bare Ru(0001) versus amorphous Si3N4 with 4.3 NH2 and 4.3 NH per nm², initial uptake of tetrakis(dimethylamido)titanium after the inhibitor aniline (100 Pa; a full layer wherever it stays), precursor at 10 Pa by transition-state theory on r²SCAN+rVV10 (no better than guessing on published processes) (remark: this method missed its lab check on sticking probabilities; first steps on ideal surfaces, not a film's selectivity; one patch of a glass that a learned potential made; the slab has a lower form; this approach missed its lab check on selectivity; uptake on Ru(0001) may be too high) -> log10(R_Ru(0001)/R_Si3N4) for uptake at 150 °C -2.4, log10(R_Ru(0001)/R_Si3N4) for uptake at 250 °C -2.5, log10(R_Ru(0001)/R_Si3N4) for uptake at 350 °C -2.5